Computed values

Ta2SnSe4 [Cm], neutral Se monovacancy (VSe) (3-fold site), 35-atom cell
functional: HSE06
mean density of states in a window of roughly ±0.4 eV centred on E_F: 0.255 states/eV per atom

YRuSi [P4/nmm], neutral Si monovacancy (VSi), 24-atom cell, from the pure elements
functional: HSE06
remark: doubtful: it includes the strain energy of another functional's geometry
E_form: 4.54 eV

Hf5CuSb3 [P63/mcm], neutral Hf vacancy (7-fold site), 36-atom cell
functional: HSE06
mean density of states in a window of roughly ±0.4 eV centred on E_F: 0.451 states/eV per atom

Pd3Cu2Au3 [Amm2]
functional: r2SCAN
average distance between Au and its 12 nearest neighbours: 2.787 Å

potassium tetrachloroferrate(III) [P2_1/c], (001) facet, 4.9 Å film
functional: MACE-MPA-0 (machine-learned potential)
surface energy γ: 0.05 J/m^2

MgZn4S4Te(11-20) [R3m], 7.9 Å film
functional: LDA
ionization potential (IP): 5.75 eV

SrAu2Al2(100) [I4/mmm], 4.3 Å film
functional: r2SCAN
mean density of states in a window of roughly ±0.2 eV centred on E_F: 0.817 states/eV per atom

ScVSb, (001)-oriented film, about 13 Å thick (on the ordered crystal's own axes)
functional: BEEF-vdW
mean density of states in a window of roughly ±0.2 eV centred on E_F: 0.834 states/eV per atom

TiPd6In [P4/mmm]
functional: r2SCAN+rVV10
mean density of states in a window of roughly ±0.4 eV centred on E_F: 0.469 states/eV per atom

Y2PtAg(110) [P4/mmm], 9.9 Å film
functional: r2SCAN
surface energy γ: 1.06 J/m^2

ScSbS3 [P21/m], sheet, 1 layer
functional: rev-vdW-DF2
ionization potential (IP): 5.87 eV

Hf2TiIrO8 [Cmm2], (100) surface, 10.0 Å film
functional: r2SCAN
mean density of states in a window of roughly ±0.2 eV centred on E_F: 0.278 states/eV per atom
spin polarization ratio near the Fermi energy: -54.77 %
largest local spin magnetic moment μ_spin: 0.863 μB

PtPdSi [Pnma], neutral Pd monovacancy (VPd), 24-atom cell
functional: r2SCAN
mean density of states in a window of roughly ±0.4 eV centred on E_F: 0.213 states/eV per atom

In2Al5As7 [Cm], Sn atom occupying an Al lattice site (SnAl) (site 2 of 5), 1 in 15
functional: HSE06
remark: doubtful: it includes the strain energy of another functional's geometry
energy of substitution: 2.21 eV

MgAu2AgAl2(10-10) [P-3m1], 7.8 Å film
functional: r2SCAN
mean density of states in a window of roughly ±0.2 eV centred on E_F: 0.228 states/eV per atom

Pt3ZrTeSe7 [P3m1], Br atom occupying a Se lattice site (BrSe) (site 7 of 7), 1 in 21
functional: HSE06+D3(BJ)
energy of substitution: 0.96 eV